When ZrTi4NbN6 (space group P3m1) is calculated with mBEEF, the density of states within about 0.4 eV of the Fermi energy is 0.405 states/eV per atom.